DFT results

Co3Ag2Cu2 [I4mm], (100) surface, 6.6 Å film
functional: DFT-PBEsol
work function: 4.52 eV

Pd₂AsTe, thin (11-20)-oriented layer, ca. 8 Å thick, outermost tellurium exchanged for selenium
functional: DFT-PBEsol
work function: 4.99 eV

Zr₃PtN [Cmcm], (1 1 0)-oriented surface, 12.8 Å thick
functional: DFT-PBEsol
work function: 3.25 eV

hcp Al [P6₃/mmc], (10-11)-oriented surface, 10.9 Å thick
functional: DFT-PBEsol
work function: 4.15 eV
experiment: Al (α-Al, fcc, Fm-3m): work function = 4.28 eV

Ti₃W₃Al₂ [R32], (10-10)-oriented surface, 4.1 Å thick
functional: DFT-r2SCAN
work function: 3.83 eV

Ta4FeZn [P4/mcc], (101) surface, 3.9 Å film
functional: DFT-HSE06
work function: 4.22 eV

Hf₂PdCu₂ [P4/mbm], (1 0 0)-oriented surface, 13.6 Å thick
functional: r²SCAN+SOC
work function: 3.77 eV

CsRbO2Cl [Cm], (010) surface, 7.3 Å film
functional: r²SCAN+D3(BJ)
remark: doubtful: the cells may differ in a second way, such as a distortion that only some of them made, so their differences needn't come from the stated change
work function: 3.95 eV

Y₆AsSe₅ [C2/m], (0 1 0)-oriented surface, 18.1 Å thick
functional: GAM
work function: 2.87 eV

ZrTiGe [P-62m], (10-10) surface, 6.1 Å film
functional: DFT-PBEsol
work function: 3.77 eV

MgIrGe [P-62m], (10-10) surface, 22.8 Å film
functional: DFT-PBEsol
work function: 4.15 eV

UPt₃ [P6₃/mmc], (0001)-oriented surface, 9.9 Å thick
functional: rVV10
work function: 4.73 eV

RhAs, thin (100)-oriented layer, ca. 11 Å thick, outermost arsenic exchanged for zirconium
functional: DFT (LDA)
work function: 3.21 eV

CoC₄N₂H₄Cl₂, neutral vacant carbon site (Va_C) in a sheet, 26-atom simulation cell
functional: DFT-PBEsol
remark: doubtful
work function: 4.32 eV

Ti2Pd2Sn [R-3m], (10-11) surface, 11.1 Å film
functional: DFT-r2SCAN
work function: 3.93 eV

Y₂Pt₆Si [C2/m], (0 0 1)-oriented surface, 11.7 Å thick
functional: r²SCAN+SOC
work function: 4.71 eV

Au₃Sb₂ [R-3m], (11-20)-oriented surface, 7.9 Å thick
functional: DFT-PBEsol
work function: 4.77 eV

SrSc₂In₃ [P4/mmm], (1 0 1)-oriented surface, 6.9 Å thick
functional: DFT-PBEsol
work function: 3.50 eV

MgB2, (10-11) film, about 11 Å thick, with Sc for the outermost Mg
functional: DFT-HSE06
work function: 3.74 eV

MgHf4N5, (001) film, about 9 Å thick ({100} on the underlying cubic axes)
functional: optB86b-vdW
work function: 2.20 eV

V₃W₃N₄ [P4mm], (1 1 0)-oriented surface, 4.1 Å thick
functional: r²SCAN+SOC
work function: 3.58 eV

MgY₂Au, thin (110)-oriented layer, ≈8-Å-thick layer
functional: vdW-DF-cx
work function: 3.69 eV

Ni₅Zn₂As [I4/mmm], (1 0 0)-oriented surface, 7.2 Å thick
functional: DFT-r2SCAN
work function: 4.69 eV

Pt2Ni8Ga [C2/m], (001) surface, 10.9 Å film
functional: DFT-PBEsol
work function: 4.94 eV